DFT results

1. Ac$_2$MnNpO$_8$ (actinium manganese neptunium oxide) (P-1): DFT (r2SCAN) effective electron mass in the a direction 9.5 m0
2. WMoTe3Se (P3m1): r2SCAN+rVV10 effective mass of conduction electrons within the a–b plane 0.31 m0
3. RbVO$_2$(HPO$_4$) (Pbca): DFT (r2SCAN) effective electron mass in the a direction 1.7 m0
4. Br8 Rb1 Tl2 U1 (P2/m): r2SCAN+rVV10 effective electron mass in the a direction 46 m0